First-principles data

| compound | case | method | energy of the S = 1 state relative to the S = 0 state [kJ/mol] |
|---|---|---|---|
| gaseous Zr(C8H14NO2)2(NEt2)2 (C8H14NO2 has SMILES COCCN=C(C)C=C(C)[O-]) | from the P21/c polymorph, 4 formula units per primitive cell | r2SCAN on an unrelaxed geometry taken from a crystal | 253 |
| gaseous Pd(C11H11N2)(hfac) (C11H11N2 has SMILES Cc1cc(C)c(-c2ccccn2)[n-]1) | from the P21/c crystal, 4 f.u. per primitive cell, disorder replaced by an ordered model | r2SCAN on an unrelaxed geometry taken from a crystal | 196 |